r2SCAN+U run on Ba2NiRuO6 (R-3m) finished: O c-axis RMS displacement at 298 K = 0.099 Å, 298 K rms displacement ⟨u_⊥c²⟩^(1/2) of oxygen atoms = 0.096 Å
r2SCAN+rVV10 run on BaBAsS4 (Pnma) finished: RMS atomic displacement (Ba, a axis, 298 K) = 0.123 Å, RMS atomic displacement (Ba, b axis, 298 K) = 0.132 Å, Ba c-axis RMS displacement at 298 K = 0.119 Å, RMS atomic displacement (B, a axis, 298 K) = 0.124 Å, RMS atomic displacement (B, b axis, 298 K) = 0.098 Å, B c-axis RMS displacement at 298 K = 0.117 Å